First-principles data

Calculations on the F$_\text{O}$-V$_\text{Hf}$ associate in m-hafnium oxide with PBE0 (remark: the host may rearrange around F_O–v_Hf(-1); the host may rearrange around v_Hf(-2)) yield a binding energy (positive if they attract) (F_O(+1) + v_Hf(-2) → F_O–v_Hf(-1)) of 1.39 eV.